Crystal & Symmetry & System & Functional & Remark & Result \\
\hline
tetragonal intermetallic TiNb2Mo5 & I4/mmm, No. 139 & - & DFT-LDA & - & mean density of states in a window of roughly ±0.4 eV centred on E_F 0.808 states/eV per atom \\
ZrTi5C6 & P-3m1 & neutral Ti vacancy (site 2 of 3), 48-atom cell & r2SCAN meta-GGA & doubtful: the cell's symmetry or starting geometry may have kept it from a lower structure & mean density of states in a window of roughly ±0.4 eV centred on E_F 0.226 states/eV per atom \\
orthorhombic yttrium aluminum sulfide Y4AlS3 & Cmmm, No. 65 & - & DFT (PBEsol) & - & mean density of states in a window of roughly ±0.4 eV centred on E_F 0.384 states/eV per atom \\
monoclinic intermetallic ScPtAg & P21/m, No. 11 & - & HSE12+SOC & - & mean density of states in a window of roughly ±0.4 eV centred on E_F 0.370 states/eV per atom \\
monoclinic intermetallic Y5Ga3 & C2/m, No. 12 & neutral missing Y atom (v_{Y}) (site 3 of 4), 32-atom cell & DFT (PBEsol) & - & mean density of states in a window of roughly ±0.4 eV centred on E_F 1.029 states/eV per atom \\
Ti2AlC MAX phase & P63/mmc & - & optB88-vdW & - & mean density of states in a window of roughly ±0.4 eV centred on E_F 0.406 states/eV per atom \\
MnCu4ZnAl2 & P4/mmm & - & DFT (PBEsol) & - & mean density of states in a window of roughly ±0.4 eV centred on E_F 0.380 states/eV per atom; spin polarization near the Fermi level -18.85 %; maximum atom-resolved spin moment 3.141 μ_B \\
monoclinic TaNb5As2P4 & Cm, No. 8 & neutral O interstitial defect (O_{i}), 36-atom cell & HSE06 hybrid DFT & - & mean density of states in a window of roughly ±0.4 eV centred on E_F 0.177 states/eV per atom \\
orthorhombic Cu2GaBSe4 & Ama2, No. 40 & - & r2SCAN meta-GGA & - & mean density of states in a window of roughly ±0.4 eV centred on E_F 0.076 states/eV per atom \\
triclinic SnPb2Si3C4Ge2 & P1, No. 1 & - & MS2 & - & mean density of states in a window of roughly ±0.4 eV centred on E_F 0.257 states/eV per atom \\
tetragonal intermetallic Zr5Ag & P4/mmm, No. 123 & neutral Zr on the Ag site (Zr_{Ag}), 24-atom cell & DFT (PBEsol) & - & mean density of states in a window of roughly ±0.4 eV centred on E_F 1.220 states/eV per atom \\
hexagonal intermetallic Mg2Rh & P-62m, No. 189 & Ag replacing Mg (Ag_{Mg}) (12-fold site), 1 in 18 & rVV10 & - & mean density of states in a window of roughly ±0.4 eV centred on E_F 0.376 states/eV per atom \\